Simulation summary

Task: estimate the ωB97X-D3(BJ) result for the post-reaction complex of the ligand exchange MoH(O)2Br + SiH4 → MoH2(O)2 + SiH3Br in the gas phase (singlet).
Answer: r(Si–Br) for the bond made in the reaction 2.26 Å and Mayer bond index of the Si-Br bond that the reaction creates 0.96